Simulation summary

| formula | space group | theory | remark | formation energy [eV per atom] |
|---|---|---|---|---|
| Ga2TeSe | P3m1 | DFT-LDA | doubtful: it includes the strain energy of another functional's geometry | -0.41 |
| YGa2N3 | Cmcm | MACE-MPA-0 (machine-learned potential) | - | -0.49 |
| ordered HfS₁.₅Te₀.₂₅Se₀.₂₅ | Pm | DFT-LDA | doubtful: it includes the strain energy of another functional's geometry | -1.53 |
| BiSb₃S₆ | R3m | DFT-LDA | - | -0.36 |
| Fe2Co2Ni | R3m | GGA-PBE | - | 0.04 |
| CuIn2PS2 | I-4m2 | PET-MAD-S 1.6 (machine-learned potential) | - | -0.55 |
| GaAlC | F-43m | GGA-PBEsol | - | 0.97 |
| RhCo₄ | I4/mmm | GGA-PBE | doubtful: it includes the strain energy of another functional's geometry | 0.07 |